Calculated properties

[r²SCAN] Sr3Si4 in Immm: unscreened Drude ħω_p = 3.13 eV, smallest eigenvalue of the unscreened plasma frequency tensor = 2.13 eV, energy of the lowest plasmon mode = 12.73 eV, solar absorptance of an opaque sample = 58 %, visible light transmission (VLT) through a 10 nm film = 56 %, width of the hyperbolic frequency range = 0.00 eV
[r²SCAN] AlZn2Mg4 in R-3m: unscreened Drude ħω_p = 6.76 eV, smallest eigenvalue of the unscreened plasma frequency tensor = 6.37 eV, energy of the lowest plasmon mode = 11.80 eV, Q_LSP (−ε′/ε″) at 633 nm = 1.2, solar absorptance of an opaque sample = 20 %, visible light transmission (VLT) through a 10 nm film = 16 %
[r²SCAN] Zr6As2O in C2/m: unscreened Drude ħω_p = 2.76 eV, smallest eigenvalue of the unscreened plasma frequency tensor = 1.99 eV, energy of the lowest plasmon mode = 17.66 eV, solar absorptance of an opaque sample = 45 %, visible light transmission (VLT) through a 10 nm film = 21 %, width of the hyperbolic frequency range = 0.00 eV
[r²SCAN] Zn5RhSr2 in I4mm: unscreened Drude ħω_p = 3.46 eV, smallest eigenvalue of the unscreened plasma frequency tensor = 2.40 eV, energy of the lowest plasmon mode = 10.67 eV, Q_LSP (−ε′/ε″) at 633 nm = 0.73, solar absorptance of an opaque sample = 35 %, visible light transmission (VLT) through a 10 nm film = 34 %
[r²SCAN] Sn4AuSr in Cmcm: unscreened Drude ħω_p = 5.16 eV, smallest eigenvalue of the unscreened plasma frequency tensor = 2.29 eV, energy of the lowest plasmon mode = 12.45 eV, Q_LSP (−ε′/ε″) at 633 nm = 0.25, solar absorptance of an opaque sample = 32 %, visible light transmission (VLT) through a 10 nm film = 17 %
[r²SCAN] VRuPd in Cmc21: unscreened Drude ħω_p = 4.54 eV, smallest eigenvalue of the unscreened plasma frequency tensor = 3.44 eV, energy of the lowest plasmon mode = 10.07 eV, Q_LSP (−ε′/ε″) at 633 nm = 0.08, solar absorptance of an opaque sample = 34 %, visible light transmission (VLT) through a 10 nm film = 11 %
[r²SCAN] CuPtPdTi in F-43m: unscreened Drude ħω_p = 5.09 eV, solar absorptance of an opaque sample = 41 %, visible light transmission (VLT) through a 10 nm film = 20 %, average imaginary part of the interband relative permittivity (800–2500 nm) = 35
[r²SCAN] Ba2Rh3IrGe4 in P-4m2: unscreened Drude ħω_p = 3.10 eV, smallest eigenvalue of the unscreened plasma frequency tensor = 2.63 eV, energy of the lowest plasmon mode = 12.31 eV, solar absorptance of an opaque sample = 50 %, visible light transmission (VLT) through a 10 nm film = 32 %, width of the hyperbolic frequency range = 0.00 eV
[r²SCAN] Al2Ag3Ca in Cmmm: unscreened Drude ħω_p = 5.52 eV, smallest eigenvalue of the unscreened plasma frequency tensor = 4.99 eV, energy of the lowest plasmon mode = 10.27 eV, Q_LSP (−ε′/ε″) at 633 nm = 0.48, solar absorptance of an opaque sample = 32 %, visible light transmission (VLT) through a 10 nm film = 36 %
[r²SCAN] SnIr2Mg2 in Immm: unscreened Drude ħω_p = 5.03 eV, smallest eigenvalue of the unscreened plasma frequency tensor = 4.15 eV, energy of the lowest plasmon mode = 16.04 eV, Q_LSP (−ε′/ε″) at 633 nm = 0.14, solar absorptance of an opaque sample = 46 %, visible light transmission (VLT) through a 10 nm film = 34 %
[r²SCAN] YPdPtAl in P63mc: unscreened Drude ħω_p = 4.75 eV, smallest eigenvalue of the unscreened plasma frequency tensor = 4.02 eV, energy of the lowest plasmon mode = 13.02 eV, Q_LSP (−ε′/ε″) at 633 nm = 0.66, solar absorptance of an opaque sample = 37 %, visible light transmission (VLT) through a 10 nm film = 46 %
[r²SCAN] Ir3ZrB4 in P63/m: unscreened Drude ħω_p = 3.02 eV, smallest eigenvalue of the unscreened plasma frequency tensor = 2.33 eV, solar absorptance of an opaque sample = 51 %, visible light transmission (VLT) through a 10 nm film = 21 %, width of the hyperbolic frequency range = 0.01 eV, average imaginary part of the interband relative permittivity (800–2500 nm) = 20